DFT results

According to r²SCAN+U, cubic BaFeO3 in Pm-3m, #221 has a crystal density of 6.44 g/cm^3, a decomposition energy ΔEd (compound minus competing phases) of 46 meV atom⁻¹ and a density of states at the Fermi level of 0.17 per eV per atom. Measurements on BaFeO3 (perovskite type) find a density of 6.303 g/cm³ (X-ray cell volume).
According to r²SCAN+rVV10, Ba2AsI in R-3m, #166 has a crystal density of 4.80 g/cm^3, a decomposition energy ΔEd (compound minus competing phases) of -69 meV atom⁻¹ and a cohesive energy of 4.00 eV per atom.
At the vdW-DF-cx level, KIF6 in R-3, #148 shows a crystal density of 3.45 g/cm^3 and a decomposition energy ΔEd (compound minus competing phases) of -13 meV atom⁻¹.
At the r²SCAN+rVV10 level, TiOCl2 in Imm2, #44 shows a crystal density of 2.90 g/cm^3, a decomposition energy ΔEd (compound minus competing phases) of 84 meV atom⁻¹ and a cohesive energy of 4.96 eV per atom. When TiOCl2 (cubic) is measured, the density is 2.44 g/cm³ (X-ray diffraction).
At the r2SCAN level, YIrGe2 in Immm, #71 shows a crystal density of 9.34 g/cm^3, a decomposition energy ΔEd (compound minus competing phases) of -29 meV atom⁻¹, a cohesive energy of 5.62 eV per atom and a density of states at the Fermi level of 0.28 per eV per atom.
According to r²SCAN+rVV10, Ag3TaS4 in P-43m has a crystal density of 4.83 g/cm^3, a decomposition energy ΔEd (compound minus competing phases) of 34 meV atom⁻¹ and a cohesive energy of 4.28 eV per atom.
At the r²SCAN+rVV10 level, ThIrSn3 in I4mm shows a crystal density of 10.58 g/cm^3, a decomposition energy ΔEd (compound minus competing phases) of 173 meV atom⁻¹, a cohesive energy of 5.30 eV per atom and a density of states at the Fermi level of 0.38 per eV per atom.
According to r2SCAN, KVTeO5 in P21/c, #14 has a crystal density of 3.39 g/cm^3, a decomposition energy ΔEd (compound minus competing phases) of 14 meV atom⁻¹ and a cohesive energy of 4.74 eV per atom.
According to r²SCAN+rVV10, CsSn2BrCl4 in I4/mcm, #140 has a crystal density of 3.89 g/cm^3, a decomposition energy ΔEd (compound minus competing phases) of 10 meV atom⁻¹ and a cohesive energy of 3.27 eV per atom.
According to r2SCAN, LuTa7Rh2 in P4/mmm, #123 has a crystal density of 15.49 g/cm^3, a decomposition energy ΔEd (compound minus competing phases) of 41 meV atom⁻¹, a cohesive energy of 7.40 eV per atom and a density of states at the Fermi level of 0.87 per eV per atom.
According to r²SCAN+D4, AgOF in P21/c has a crystal density of 6.00 g/cm^3 and a decomposition energy ΔEd (compound minus competing phases) of 200 meV atom⁻¹.
According to r2SCAN, ScIr3C in Pm-3m, #221 has a crystal density of 15.18 g/cm^3, a decomposition energy ΔEd (compound minus competing phases) of 333 meV atom⁻¹, a cohesive energy of 6.85 eV per atom and a density of states at the Fermi level of 0.37 per eV per atom.
According to r²SCAN+rVV10, Sr2CuO2I in Pmmn, #59 has a crystal density of 4.41 g/cm^3, a decomposition energy ΔEd (compound minus competing phases) of 79 meV atom⁻¹ and a cohesive energy of 4.65 eV per atom.
According to r2SCAN, MoP2 in C2/m, #12 has a crystal density of 5.97 g/cm^3, a decomposition energy ΔEd (compound minus competing phases) of 36 meV atom⁻¹ and a density of states at the Fermi level of 0.22 per eV per atom.
According to r2SCAN, YCu in Pm-3m has a crystal density of 6.10 g/cm^3, a decomposition energy ΔEd (compound minus competing phases) of 21 meV atom⁻¹, a cohesive energy of 4.23 eV per atom and a density of states at the Fermi level of 0.53 per eV per atom.
According to r2SCAN, La2CuSi2 in Cmcm has a crystal density of 5.68 g/cm^3, a cohesive energy of 4.93 eV per atom and a density of states at the Fermi level of 0.465 per eV per atom.
According to PBE, Sc2Ru in I4/mmm, #139 has a crystal density of 5.29 g/cm^3, a cohesive energy of 5.47 eV per atom and a density of states at the Fermi level of 0.22 per eV per atom.
At the r2SCAN level, LaPd in Pnma, #62 shows a crystal density of 7.98 g/cm^3, a decomposition energy ΔEd (compound minus competing phases) of -55 meV atom⁻¹, a cohesive energy of 4.86 eV per atom and a density of states at the Fermi level of 0.64 per eV per atom.
At the r2SCAN level, CaZnSi5As in P-3m1, #164 shows a crystal density of 3.20 g/cm^3, a decomposition energy ΔEd (compound minus competing phases) of 78 meV atom⁻¹ and a cohesive energy of 4.01 eV per atom.
According to r2SCAN, LuRu3B2 in P6/mmm, #191 has a crystal density of 10.75 g/cm^3, a decomposition energy ΔEd (compound minus competing phases) of 27 meV atom⁻¹, a cohesive energy of 6.42 eV per atom and a density of states at the Fermi level of 0.57 per eV per atom.
According to r2SCAN, Ba3AgTaO6 in R-3c has a crystal density of 7.16 g/cm^3 and a cohesive energy of 5.84 eV per atom.
According to r²SCAN+rVV10, YBr2F in P63/mmc, #194 has a crystal density of 4.69 g/cm^3, a decomposition energy ΔEd (compound minus competing phases) of -10 meV atom⁻¹ and a cohesive energy of 4.99 eV per atom.
At the r2SCAN level, ZrRhP in Pnma shows a crystal density of 8.15 g/cm^3, a cohesive energy of 6.23 eV per atom and a density of states at the Fermi level of 0.077 per eV per atom.
According to r²SCAN+rVV10, LiInF4 in Pbcn has a crystal density of 4.82 g/cm^3, a decomposition energy ΔEd (compound minus competing phases) of -23 meV atom⁻¹ and a cohesive energy of 4.29 eV per atom.
According to r2SCAN, SrCaSiSe2S2 in Pnma, #62 has a crystal density of 3.15 g/cm^3 and a cohesive energy of 4.46 eV per atom.
According to r²SCAN+rVV10, CuTe2Br in P21/c, #14 has a crystal density of 5.74 g/cm^3, a decomposition energy ΔEd (compound minus competing phases) of -40 meV atom⁻¹ and a cohesive energy of 2.89 eV per atom.
At the r2SCAN level, BaPd2As2 in I4/mmm shows a crystal density of 7.82 g/cm^3, a decomposition energy ΔEd (compound minus competing phases) of -15 meV atom⁻¹, a cohesive energy of 4.05 eV per atom and a density of states at the Fermi level of 0.39 per eV per atom.
At the r²SCAN+rVV10 level, Tl2CuRhCl6 in I4/m, #87 shows a crystal density of 5.87 g/cm^3 and a cohesive energy of 3.26 eV per atom.
At the r²SCAN+rVV10 level, CsGeI3 in R3m shows a crystal density of 4.63 g/cm^3, a decomposition energy ΔEd (compound minus competing phases) of -14 meV atom⁻¹ and a cohesive energy of 2.77 eV per atom.
At the r2SCAN level, La2SeS2 in Pnma, #62 shows a crystal density of 5.33 g/cm^3, a decomposition energy ΔEd (compound minus competing phases) of -9 meV atom⁻¹ and a cohesive energy of 5.73 eV per atom.
According to r2SCAN, zircon-type TiSiO4 has a crystal density of 4.00 g/cm^3, a decomposition energy ΔEd (compound minus competing phases) of 120 meV atom⁻¹ and a cohesive energy of 6.49 eV per atom.
According to r2SCAN, HfIrSi in Pnma, #62 has a crystal density of 14.07 g/cm^3, a decomposition energy ΔEd (compound minus competing phases) of -116 meV atom⁻¹, a cohesive energy of 7.21 eV per atom and a density of states at the Fermi level of 0.58 per eV per atom.